Simulation summary

compound & case & theory & remark & result \\
\hline
amorphous WO3 with 4.1 OH per nm² (a model of tungsten's native oxide) & reaction O-H* + Hf(NMe2)4 → O-Hf(NMe2)3* + HNMe2 (Hf(NMe2)4 = tetrakis(dimethylamido)hafnium) at a full inhibitor layer of (dimethylamino)trimethylsilane (bound by SiMe3(NMe2) + H* → SiC3H9* + C2H7N; 2.7 per nm²), 1.46 nm² cell & r2SCAN+rVV10 & not checked against measurements; a surface atom is drawn up, over an unknown barrier; one patch of a glass that a learned potential made & reaction energy (from the separated reactants to the adsorbed products) 0.72 eV; reaction energy (from the separated reactants to the separated products) 1.63 eV \\
elementary step cyclo[C(CHCH)CHCHCHCH]* + O* -> cyclo[C(CHC)CHCHCHCH]* + OH* on the Mo(110) surface & - & r2SCAN+rVV10//rev-vdW-DF2 & not checked against measurements & reaction energy (each species adsorbed separately) 0.86 eV \\
reaction CO* → C* + O* on Si-terminated NbSi$_{2}$(10$\bar{1}$2) & - & rev-vdW-DF2 & not checked against measurements; the surface itself rearranges & reaction energy (each species adsorbed separately) -1.03 eV \\
the reaction cyclo[CH(SiCl)CHCHCHCH]* → cyclo[CH(Si)CHCHCHCH]* + Cl* on Si-terminated MnP-type RhSi(011) (axes b < a < c) & - & rev-vdW-DF2 & not checked against measurements & reaction energy (each species adsorbed separately) 0.20 eV \\
otherwise clean GaAs(111)A-2×2 & reaction C2H5* → H* + C2H4(g) (β-hydride elimination; the group's β H atom goes to a surface Ga atom that is two bonds from its site) at two bonded surface atoms (Ga-C2H5 and bare As), 1.66 nm² cell & RPBE//r2SCAN+rVV10 & not checked against measurements & reaction energy (to the separated products) 1.02 eV; reaction energy (to the adsorbed products, before desorption) 1.13 eV; desorption energy of the gaseous product -0.11 eV \\
otherwise H-terminated Si(110) & reaction GeCl2(g) → GeCl2* (addition to dangling bonds; the Ge atom bridges the two sites) at two bonded surface atoms (bare Si and bare Si), 1.25 nm² slab cell & HSE06-D3(BJ)//r2SCAN+rVV10 & not checked against measurements & reaction energy (from the separated reactants to the product) -1.57 eV \\
Co(PF$_{3}$)_ads → Co_ads + PF$_{3}$_ads on cobalt (0001) & - & rev-vdW-DF2 & this method puts whole depositions too far uphill; a bond is so stretched that an adsorbate may be little more than its pieces; a ligand is bound by another atom than usual & reaction energy (each species adsorbed separately) -0.09 eV \\
the reaction MoOCl4* + SiCl3* → MoOCl3* + SiCl4* on Si-terminated hexagonal MoSi2(10-11) & - & optB88-vdW//rev-vdW-DF2 & this method puts whole depositions too far uphill & reaction energy (each species adsorbed separately) -0.09 eV \\
OH-terminated amorphous SiO$_{2}$ (4.1 OH/nm²) & reaction O-H* + SiH2(NEt2)2 → O-SiH2(NEt2)* + HNEt2 (first ligand exchange), 1.45 nm² slab cell & r2SCAN+rVV10 & not checked against measurements; one patch of a glass that a learned potential made; the by-product is still bonded & reaction energy (from the separated reactants to the adsorbed products, before desorption) -1.19 eV; desorption energy of the gaseous product 0.02 eV \\
CH$_{3}$CH$_{2}$CH$_{3}$_ads → CH$_{3}$CH$_{2}$CH$_{2}$_ads + H_ads on silicon-terminated NiSi$_{2}$(111) & - & RPBE//rev-vdW-DF2 & not checked against measurements & reaction energy (each species adsorbed separately) -0.21 eV \\
*Ta(NH$_{2}$)F → *Ta(HF)(NH) on ε-TaN(10$\bar{1}$1) (N-terminated) & - & optB88-vdW//rev-vdW-DF2 & this method puts whole depositions too far uphill & reaction energy (each species adsorbed separately) 2.11 eV \\
the reaction CCHCHC(O)CHC* → CHCHC* + CCHCO* on Rh(111) & - & r2SCAN+rVV10//rev-vdW-DF2 & not checked against measurements; the slab's lower magnetic state isn't used & reaction energy (each species adsorbed separately) 0.06 eV \\
step in which adsorbed CHCHCHCHC and adsorbed O react to give adsorbed CCHCHCHC and adsorbed OH on Ru(10$\bar{1}$5) & - & rev-vdW-DF2 & not checked against measurements & reaction energy (each species adsorbed separately) -0.33 eV \\
AlH$_{3}$I_ads → AlH$_{3}$_ads + I_ads on aluminum-terminated Al$_{3}$Ti(110) & - & optB88-vdW//rev-vdW-DF2 & this method puts whole depositions too far uphill & reaction energy (each species adsorbed separately) -0.02 eV \\
decomposition of surface-bound CN to surface-bound carbon and nitrogen atoms on nickel/silicon-terminated NiSi(111) & - & rev-vdW-DF2 & not checked against measurements; the surface itself rearranges & reaction energy (each species adsorbed separately) -0.16 eV \\
a-Ta$_{2}$O$_{5}$ with a surface OH coverage of 4.7 per nm² & reaction O-H* + Ru(EtCp)(NC4H4) → O-Ru(EtCp)* + pyrrole (Ru(EtCp)(NC4H4) = (ethylcyclopentadienyl)(pyrrolyl)ruthenium), lateral cell area: 1.27 nm² & rev-vdW-DF2//r2SCAN+rVV10 & not checked against measurements; one patch of a glass that a learned potential made; the slab has a lower form & reaction energy (from the separated reactants to the adsorbed products) -0.95 eV; reaction energy (from the separated reactants to the separated products) 0.06 eV; reaction energy (from the separated reactants to the separated products, with the surface annealed) -0.19 eV; desorption energy of the gaseous product 1.01 eV \\
bare W(110) & reaction MoCl5 → MoCl4* + Cl* at a full inhibitor layer of CF3COOH (bound by CF3COOH → C2OF3* + O* + ½ H2; 3.4 per nm²), 1.48 nm² cell & optB88-vdW//r2SCAN+rVV10 & not checked against measurements & reaction energy (from the separated reactants to the adsorbed products) -0.70 eV \\
surface step RhF$_{6}$* + AlI$_{2}$* → RhF$_{5}$* + AlFI$_{2}$* on the Al/Rh-terminated (110) face of RhAl & - & r2SCAN+rVV10//rev-vdW-DF2 & this method puts whole depositions too far uphill; a pose with a barely broken bond is lower; a bond is so stretched that an adsorbate may be little more than its pieces & reaction energy (each species adsorbed separately) -4.92 eV \\
amorphous InGaZnO$_{4}$ with an unpassivated surface & etch step *Zn + *OH + HCl(g) → *Zn-Cl + H2O(g) (HCl turning OH into H2O, with its Cl going to Zn; once the site has reacted with 1 HCl), lateral cell area of 1.16 nm² & RPBE//r2SCAN+rVV10 & not checked against measurements; one patch of a glass that a learned potential made & reaction energy (from the separated reactants to the separated products) 0.34 eV \\
a-SiCN:H with 21 at.% H (modeled as Si$_{46}$N$_{32}$C$_{26}$H$_{28}$) & reaction Si-H + NH3 → Si-NH2 + H2 of one molecule with one Si-H bond, Si–H 1.48 Å, one bond taken as typical, target Si bearing 1 H, 1 N and 2 C, outgoing H linked to 1 Si & rev-vdW-DF2 on r2SCAN+rVV10 geometries & the same calculation in r2SCAN+rVV10 missed its lab check on reaction energies; the glass is a bond-switching model; this glass's gap and easiest reactions may be those of defects & reaction energy (from the free gas and the empty glass, with the by-product removed to the gas, negative if favourable) 0.11 eV \\
the reaction Mo(HCl)(NH)Cl* → Mo(NH)Cl* + HCl* on Mo/N-terminated β-Mo2N(001) & - & r2SCAN+rVV10//rev-vdW-DF2 & this method puts whole depositions too far uphill & reaction energy (each species adsorbed separately) -0.06 eV \\
step in which adsorbed Ir(CH$_{2}$CHCH$_{2}$)(CO)$_{3}$ and adsorbed O react to give adsorbed Ir(CH$_{2}$CHCH$_{2}$)(CO)$_{2}$ and adsorbed CO$_{2}$ on Ir(211) & - & r2SCAN+rVV10//rev-vdW-DF2 & this method puts whole depositions too far uphill & reaction energy (each species adsorbed separately) -1.10 eV \\
CH$_{2}$NH$_{2}$* → CHNH$_{2}$* + H* on Al/Ni-terminated NiAl(110) & - & rev-vdW-DF2 & not checked against measurements & reaction energy (each species adsorbed separately) 0.24 eV \\
H-transfer step from adsorbed CH$_{3}$O to the Ni(111) surface, CH$_{3}$O* → HCHO* + H* & - & RPBE//rev-vdW-DF2 & not checked against measurements & reaction energy (each species adsorbed separately) 0.39 eV \\
Si$_{3}$H$_{8}$_ads → SiH$_{3}$SiHSiH$_{3}$_ads + H_ads on silicon-terminated Mo$_{3}$Si(110) & - & optB88-vdW//rev-vdW-DF2 & not checked against measurements; an adsorbate has partly split & reaction energy (each species adsorbed separately) -0.10 eV \\
PH$_{2}$* → PH* + H* step on the Si-terminated PtSi(011) slab (axes b < a < c) & - & rev-vdW-DF2 & not checked against measurements & reaction energy (each species adsorbed separately) -0.23 eV \\
iodine loss from adsorbed TiI3 (TiI3* → TiI2* + I*) on the Si/Ti-terminated C54-TiSi2(131) slab with bulk axes a < b < c & - & RPBE//rev-vdW-DF2 & this method puts whole depositions too far uphill & reaction energy (each species adsorbed separately) -0.48 eV \\
Ge(001)-(2×1) with no spectator adsorbates around the reaction site & reaction In(CH3)2* → InCH3* + CH3* (decomposition of an adsorbed fragment; the group's CH3 moves to a surface Ge atom that is bonded to its site, and its In atom bonds to a surface Ge atom that is two bonds from its site) at neighbouring atoms of two dimers in one row (Ge-In(CH3)2 and Ge-CH3), 2.56 nm² slab cell & HSE06-D3(BJ)//r2SCAN+rVV10 & not checked against measurements; the surface rearranged as it relaxed & reaction energy -0.95 eV \\
HCHO* → HCO* + H* on N/Ti-terminated TiN(100) & - & RPBE//rev-vdW-DF2 & not checked against measurements & reaction energy (each species adsorbed separately) 1.15 eV \\
GaN (10$\bar{1}$0) surface, otherwise clean & reaction C2H5* → H* + C2H4(g) (β-hydride elimination; the group's β H atom goes to a surface Ga atom that is two bonds from its site) at two bonded surface atoms (Ga-C2H5 and N-H), 1.32 nm² slab cell & HSE06-D3(BJ)//r2SCAN+rVV10 & not checked against measurements & reaction energy (to the separated products) 2.39 eV; reaction energy (to the adsorbed products, before desorption) 1.45 eV; desorption energy of the gaseous product 0.95 eV \\
clean Pt(111) & reaction [C4H9S]* + Ru(tmm)(CO)3 → [C4H9S]Ru(tmm)(CO)2* + CO (Ru(tmm)(CO)3 = tricarbonyl(trimethylenemethane)ruthenium) at a full inhibitor layer of butanethiol (bound by BuSH → C4H9S* + ½ H2; 5.4 per nm²), less one molecule per cell,, lateral cell area: 1.67 nm² & rev-vdW-DF2//r2SCAN+rVV10 & not checked against measurements & reaction energy (from the separated reactants to the separated products) 2.05 eV \\
Si$_{0.5}$Ge$_{0.5}$(100)-(2×1) with one F per dimer atom & etch step (*Ge)SiF3 + HF(g) → *GeH + SiF4(g) (HF breaking the last Si-Ge back bond; once the site has reacted with 2 F2), initial Si site coordination: 3 F at 1.56/1.59/1.59 Å + 1 Ge at 2.36 Å, A$_{cell}$ = 1.22 nm² & RPBE//r2SCAN+rVV10 & not checked against measurements; one random arrangement of the alloy; other bonds change too & reaction energy (from the separated reactants to the separated products) -1.69 eV; reaction energy (from the separated reactants to the adsorbed products, before desorption) -1.39 eV; desorption energy of the gaseous product -0.31 eV \\